Computed values

| Formula | Symmetry | Method | Result |
|---|---|---|---|
| DyPt2Ge2 | P4/nmm | r2SCAN | plasma frequency 4.78 eV; rms Fermi velocity 5.50 ×10⁵ m/s; resistivity times mean free path 12.7 ×10⁻¹⁶ Ω m²; lowest plasma frequency 3.34 eV; highest plasma frequency 5.36 eV; resistivity times mean free path along best axis 10.2 ×10⁻¹⁶ Ω m² |
| Mn2GaC MAX phase | P63/mmc | r2SCAN | plasma frequency 2.61 eV; rms Fermi velocity 2.71 ×10⁵ m/s; resistivity times mean free path 22.9 ×10⁻¹⁶ Ω m²; lowest plasma frequency 2.07 eV; highest plasma frequency 2.85 eV; resistivity times mean free path along best axis 21.8 ×10⁻¹⁶ Ω m² |
| Sc2Rh3Au3 | Pmmm | r2SCAN | plasma frequency 3.90 eV; rms Fermi velocity 3.26 ×10⁵ m/s; resistivity times mean free path 12.0 ×10⁻¹⁶ Ω m²; lowest plasma frequency 3.42 eV; highest plasma frequency 4.44 eV; resistivity times mean free path along best axis 9.55 ×10⁻¹⁶ Ω m² |
| PtCrO2 | R-3m | r²SCAN+U | plasma frequency 4.46 eV; rms Fermi velocity 9.71 ×10⁵ m/s; resistivity times mean free path 24.5 ×10⁻¹⁶ Ω m²; lowest plasma frequency 0.46 eV; highest plasma frequency 5.45 eV; resistivity times mean free path along best axis 16.4 ×10⁻¹⁶ Ω m² |
| Y2Pt4GaAl3 | P-4m2 | r2SCAN | plasma frequency 4.02 eV; rms Fermi velocity 4.71 ×10⁵ m/s; resistivity times mean free path 15.9 ×10⁻¹⁶ Ω m²; lowest plasma frequency 2.53 eV; highest plasma frequency 4.59 eV; resistivity times mean free path along best axis 12.3 ×10⁻¹⁶ Ω m² |
| Sc4GeSiC | Cmcm | r2SCAN | plasma frequency 1.27 eV; rms Fermi velocity 3.80 ×10⁵ m/s; resistivity times mean free path 128 ×10⁻¹⁶ Ω m²; lowest plasma frequency 1.12 eV; highest plasma frequency 1.49 eV; resistivity times mean free path along best axis 105 ×10⁻¹⁶ Ω m² |
| YbPd3 | Pm-3m | r2SCAN | plasma frequency 3.35 eV; rms Fermi velocity 1.76 ×10⁵ m/s; resistivity times mean free path 11.9 ×10⁻¹⁶ Ω m² |
| YCo2Zn3 | Imma | r2SCAN | plasma frequency 3.83 eV; rms Fermi velocity 4.61 ×10⁵ m/s; resistivity times mean free path 17.7 ×10⁻¹⁶ Ω m²; lowest plasma frequency 3.32 eV; highest plasma frequency 4.44 eV; resistivity times mean free path along best axis 12.2 ×10⁻¹⁶ Ω m² |
| La3Sc | I4/mmm | r2SCAN | plasma frequency 3.69 eV; rms Fermi velocity 3.87 ×10⁵ m/s; resistivity times mean free path 14.7 ×10⁻¹⁶ Ω m²; lowest plasma frequency 3.51 eV; highest plasma frequency 3.78 eV; resistivity times mean free path along best axis 13.7 ×10⁻¹⁶ Ω m² |
| ordered ScHf2.5Zr2.5 | C2/m | r2SCAN | plasma frequency 3.62 eV; rms Fermi velocity 2.84 ×10⁵ m/s; resistivity times mean free path 11.9 ×10⁻¹⁶ Ω m²; lowest plasma frequency 3.33 eV; highest plasma frequency 4.02 eV; resistivity times mean free path along best axis 10.5 ×10⁻¹⁶ Ω m² |
| ScFe6Ge6 | P6/mmm | r2SCAN | plasma frequency 2.27 eV; rms Fermi velocity 2.53 ×10⁵ m/s; resistivity times mean free path 25.8 ×10⁻¹⁶ Ω m²; lowest plasma frequency 2.16 eV; highest plasma frequency 2.47 eV; resistivity times mean free path along best axis 23.6 ×10⁻¹⁶ Ω m² |
| Sr2CaGa | I-4 | r2SCAN | plasma frequency 1.14 eV; rms Fermi velocity 1.93 ×10⁵ m/s; resistivity times mean free path 79.1 ×10⁻¹⁶ Ω m²; lowest plasma frequency 1.07 eV; highest plasma frequency 1.27 eV; resistivity times mean free path along best axis 64.3 ×10⁻¹⁶ Ω m² |
| La2Rh2GeSi | P4mm | r2SCAN | plasma frequency 2.08 eV; rms Fermi velocity 2.91 ×10⁵ m/s; resistivity times mean free path 36.0 ×10⁻¹⁶ Ω m²; lowest plasma frequency 2.06 eV; highest plasma frequency 2.09 eV; resistivity times mean free path along best axis 34.2 ×10⁻¹⁶ Ω m² |
| AgBi2SnSe5 | Cmc21 | r²SCAN+rVV10 | plasma frequency 1.84 eV; rms Fermi velocity 3.90 ×10⁵ m/s; resistivity times mean free path 58.8 ×10⁻¹⁶ Ω m²; lowest plasma frequency 1.09 eV; highest plasma frequency 2.30 eV; resistivity times mean free path along best axis 34.8 ×10⁻¹⁶ Ω m² |
| ScPtSn | P-62c | r2SCAN | plasma frequency 1.93 eV; rms Fermi velocity 2.47 ×10⁵ m/s; resistivity times mean free path 36.7 ×10⁻¹⁶ Ω m²; lowest plasma frequency 1.35 eV; highest plasma frequency 2.74 eV; resistivity times mean free path along best axis 22.0 ×10⁻¹⁶ Ω m² |
| RaAgAmSe3 | Cmcm | r²SCAN+rVV10 | plasma frequency 1.34 eV; rms Fermi velocity 1.95 ×10⁵ m/s; resistivity times mean free path 57.7 ×10⁻¹⁶ Ω m²; lowest plasma frequency 0.71 eV; highest plasma frequency 1.77 eV; resistivity times mean free path along best axis 33.7 ×10⁻¹⁶ Ω m² |